Simulation summary

fcc Fe₂₃B₆ by r²SCAN+DMFT at 600 K with a fixed double counting, paramagnetic -> charge gap of the paramagnetic DMFT solution 0.0 eV, largest DMFT instantaneous local moment m_inst along the spin quantisation axis 2.48 μB, max. long-lived local moment m_z (DMFT, PM phase) 2.02 μB
NiCeSb (space group F-43m) by DFT-r2SCAN -> ρ_calc 7.73 g/cm3, decomposition energy ΔE_d (compound minus competing phases) 28 meV per atom, E_coh 4.64 eV/atom
YMoO3 (space group Pnma), gap: HSE06, wavelength: 589, thickness: 500 by r²SCAN+U with independent particles and HSE06's gap -> polarization anisotropy of the absorption onset 0.07 eV, linear absorption coefficient at a wavelength of 589 nm 0.00 per μm, photovoltaic efficiency limit for an absorber thickness of 500 nm 3.6 %, ε_∞ (IPA) 5.12, constringence 16.4
BiMn₂O₆P (space group Pnma) by r²SCAN+U -> calculated energy gap 2.48 eV
Ag2BeSnS4 (space group I-4) by r²SCAN+rVV10 -> B_0 69 GPa
Co₄Fe₅Ge (space group R-3m) by DFT-r2SCAN -> cell volume per atom 11.4 Å3/atom
Sn₄AuCs₃ (space group Pmmn) by DFT-HSE06 -> calculated lowest direct bandgap 1.23 eV, calculated E_g^SOC 1.02 eV
Ta5Mn4Ru (space group P4/mmm), (001) surface, no spin by DFT-r2SCAN -> specific surface energy 2.77 J m⁻²
CoSbS(001) slab (space group Pbca), spin polarisation off by DFT-r2SCAN -> ionisation energy 5.29 eV
RuTc (space group P-6m2) by DFT-r2SCAN -> ρ_calc 11.95 g/cm3, decomposition energy ΔE_d (compound minus competing phases) 15 meV per atom, E_coh 6.34 eV/atom, Fermi-level density of states 0.83 per eV per atom
NiW₃B₃(130) slab (space group Cmcm), spin polarisation off by DFT-r2SCAN -> vacuum work function 4.97 eV
CaSr₂P₂ (space group Pnma) by LAK -> total magnetic moment per atom 0.00 μB per atom